DFT results

DFT (PBEsol) run on Co3Si, thin (100)-oriented layer, approx. thickness 8 Å, Fe instead of the outermost Co (remark: doubtful: the cells may differ in a second way, such as a distortion that only some of them made, so their differences needn't come from the stated change) finished: magnetization M = 1.15 μB/atom
vdW-DF-cx run on inverse Heusler Mn2CoSb, (110) surface, film thickness 6.3 Å (remark: doubtful) finished: magnetization M = 1.34 μB/atom
DFT (PBEsol) run on Fe3RhCo2 (P4/mmm, #123), (110) surface, film thickness 6.0 Å finished: magnetization M = 2.17 μB/atom
r2SCAN meta-GGA run on IrNi4, thin (100)-oriented layer, ~8 Å slab cut parallel to {310} of the cubic parent structure, with Fe occupying the outermost Ni sites finished: magnetization M = 1.14 μB/atom
HSE06 hybrid DFT run on NdNi2Sb2 (P4/nmm, #129) finished: magnetization M = 0.77 μB/atom
HSE06 hybrid DFT run on NpNi2Ge2 (I4/mmm, #139) (remark: not the ground state) finished: magnetization M = 0.69 μB/atom
HISS run on TaRuCoGa (F-43m, #216), (110) surface, film thickness 8.5 Å finished: magnetization M = 0.27 μB/atom
PBEsol+SOC run on SrMnSi (P4/nmm, #129) finished: magnetization M = 0.73 μB/atom
r2SCAN+SOC run on YMnFeSi2 (I-4m2, #119), (100) surface, film thickness 3.8 Å finished: magnetization M = 1.09 μB/atom
rev-vdW-DF2 run on MnNiSeS3 (Cm, #8) finished: magnetization M = 0.39 μB/atom
SOGGA11 run on Y2Co3Rh (R-3m, #166) (remark: not the ground state) finished: magnetization M = 0.56 μB/atom
HISS run on CoCu (R-3m, #166) finished: magnetization M = 0.90 μB/atom